DFT results

Within MACE-MPA-0 (machine-learned potential), Li₃Ag₃In₂Al₄Se₁₂ (I4̄, #82) is found to have a Hill shear modulus of 16.05 GPa, a Young's modulus (Voigt–Reuss–Hill average) of 42.31 GPa, a C11 of 53.05 GPa, a C12 of 30.06 GPa, a C13 of 33.05 GPa and a C33 of 50.56 GPa.
Rh₃As₂ (P3̄m1, #164) was studied in SevenNet-0 (machine-learned potential) (remark: doubtful: the cell is unstable against strain in DFT), where its Hill shear modulus equals 22.97 GPa, its Young's modulus (Voigt–Reuss–Hill average) equals 66.02 GPa, its C11 equals 226.6 GPa, its C12 equals 192.3 GPa, its C13 equals 145.9 GPa and its C33 equals 187.2 GPa.
Within PET-OMAD-S (machine-learned potential), Ti₂Nb₂CN₃ (P4mm, #99) is found to have a Hill shear modulus of 160.1 GPa, a Young's modulus (Voigt–Reuss–Hill average) of 403.2 GPa, a C11 of 468.8 GPa, a C12 of 235.6 GPa, a C13 of 126.0 GPa and a C33 of 597.9 GPa.
Within MACE-MPA-0 (machine-learned potential), GaAlBAs₃ (Imm2, #44) is found to have a Hill shear modulus of 34.60 GPa, a Young's modulus (Voigt–Reuss–Hill average) of 90.13 GPa, a Poisson's ratio (Hill) of 0.302, an empirical-model Hv of 5.224 GPa, a longitudinal wave velocity of the polycrystalline aggregate of 5.179 km/s and a polycrystalline transverse sound velocity of 2.756 km/s.